According to PBE+D3, Ga3AlN3P (P3m1, No. 156) has a density of states within about 0.4 eV of the Fermi energy of 0.059 states/eV per atom.
According to WC, W2Mo2GeSi7 (P4mm, No. 99) (+2.4% biaxial strain in the (001) plane) has a density of states within about 0.4 eV of the Fermi energy of 0.128 states/eV per atom.